DFT results

We ran SevenNet-l3i5+D3(BJ) (machine-learned potential) on ordered Sc0.5In0.5N (#12) and found that its bulk modulus B0 is 192 GPa. When InGa2Sb3 (#119) is calculated with PBEsol, the bulk modulus B0 is 48 GPa. When Cr2AlSbSe6 (#146) is calculated with MACE-MPA-0 (machine-learned potential), the bulk modulus B0 is 43 GPa. We ran PBEsol on Ba2OsAlSe6 (#225) and found that its bulk modulus B0 is 68 GPa. We ran PET-MAD-S 1.6 (machine-learned potential) on MgZn4S5 (I-4m2) and found that its bulk modulus B0 is 72 GPa. We ran PBEsol on SrPbTi2O6 (#123) (cell parameters taken from SrCaTi2O6) and found that its bulk modulus B0 is 215 GPa. Experimentally, CoSi2 (Fm-3m) has a bulk modulus of 158 GPa (298 K, 660 Å film on Si(100), from fitted C11 and C12, Brillouin scattering). When fluorite-type CoSi2 (#225) is calculated with PET-MAD-S 1.6 (machine-learned potential), the bulk modulus B0 is 165 GPa. We ran CHGNet 0.3.0 (machine-learned potential) on NbCo3 (Pm-3m) (on the lattice of NbRu3) and found that its bulk modulus B0 is 67 GPa.